PBEsol on r²SCAN geometries predicts that vacancy-assisted potassium migration in MoSi2 (molybdenum disilicide) (I4/mmm, no. 139) (replacing silicon, with a silicon-site vacancy as its partner) (remark: not checked against measurements; may not be converged with the cell's size) has a solute–vacancy binding energy (positive = attractive) of 1.17 eV.
RPBE on r²SCAN geometries predicts that vacancy-assisted platinum migration in V2AlC (vanadium aluminum carbide) (P6_3/mmc, no. 194) (replacing aluminum, with an aluminum-site vacancy as its partner) (remark: not checked against measurements) has a solute–vacancy binding energy (positive = attractive) of -0.02 eV.
r2SCAN predicts that vacancy-assisted scandium migration in MoP (molybdenum phosphide) (P-6m2, no. 187) (replacing molybdenum, with a molybdenum-site vacancy as its partner) (remark: not checked against measurements; a structure wasn't relaxed in its final electronic state) has a solute–vacancy binding energy (positive = attractive) of 0.11 eV.
RPBE on r²SCAN geometries predicts that vacancy-assisted zirconium migration in TaSi2 (tantalum disilicide) (P6_222, no. 180) (replacing tantalum, with a tantalum-site vacancy as its partner) (remark: not checked against measurements) has a solute–vacancy binding energy (positive = attractive) of 0.10 eV.
RPBE on r²SCAN geometries gives vacancy-assisted vanadium migration in NbAl3 (niobium trialuminide) (I4/mmm, no. 139) (replacing aluminum, with an aluminum-site vacancy as its partner) (remark: not checked against measurements) a solute–vacancy binding energy (positive = attractive) of 0.32 eV.
optB86b-vdW on r²SCAN geometries gives Ni migration by the vacancy mechanism in NbN (P-6m2) (on Nb's site, paired with a vacancy of Nb) (remark: not checked against measurements) a solute–vacancy binding energy (positive = attractive) of 0.42 eV.
r2SCAN predicts that vacancy-assisted zinc migration in OsAl (Pm-3m, no. 221) (replacing osmium, with an osmium-site vacancy as its partner) (remark: not checked against measurements) has a solute–vacancy binding energy (positive = attractive) of 0.29 eV.
PBEsol on r²SCAN geometries gives vacancy-assisted zinc migration in HfC (hafnium monocarbide) (Fm-3m, no. 225) (replacing hafnium, with a hafnium-site vacancy as its partner) (remark: not checked against measurements) a solute–vacancy binding energy (positive = attractive) of 3.19 eV.
optB86b-vdW on r²SCAN geometries gives vacancy-assisted lithium migration in Pd2Si (palladium silicide) (P-62m, no. 189) (replacing palladium, with a palladium-site vacancy as its partner) (remark: not checked against measurements) a solute–vacancy binding energy (positive = attractive) of 0.11 eV.
r2SCAN predicts that Zn migration by the vacancy mechanism in W2C (P-31m) (on W's site, paired with a vacancy of W) (remark: not checked against measurements) has a solute–vacancy binding energy (positive = attractive) of 0.19 eV.
r2SCAN predicts that La migration by the vacancy mechanism in NbB2 (P6/mmm) (on Nb's site, paired with a vacancy of Nb) (remark: not checked against measurements; the ideal crystal is unstable in this method) has a solute–vacancy binding energy (positive = attractive) of 0.03 eV.
r2SCAN predicts that vacancy-assisted palladium migration in Ta2AlC (P6_3/mmc, no. 194) (replacing aluminum, with an aluminum-site vacancy as its partner) (remark: not checked against measurements) has a solute–vacancy binding energy (positive = attractive) of -0.20 eV.
r2SCAN gives vacancy-assisted nickel migration in IrSi (iridium monosilicide) (Pnma, no. 62) (replacing silicon, paired with a silicon vacancy, b the shortest and c the longest axis) (remark: not checked against measurements) a solute–vacancy binding energy (positive = attractive) of 0.17 eV.
r2SCAN gives Rh migration by the vacancy mechanism in TiSi2 (Cmcm) (on Si's site, paired with a vacancy of Si, axes a < c < b) (remark: not checked against measurements) a solute–vacancy binding energy (positive = attractive) of -0.21 eV.
r2SCAN gives In migration by the vacancy mechanism in ScAl (Pm-3m) (starting from In on Sc's site and a vacancy of Sc, whose lowest pair has In moved to Al's site) (remark: not checked against measurements; the host rearranges differently round the pair and the lone vacancy) a solute–vacancy binding energy (positive = attractive) of 0.33 eV.
PBEsol on r²SCAN geometries predicts that vacancy-assisted tantalum migration in Ni2Si (dinickel silicide) (Pnma, no. 62) (replacing nickel, paired with a nickel vacancy, b the shortest and c the longest axis) (remark: not checked against measurements) has a solute–vacancy binding energy (positive = attractive) of 0.31 eV.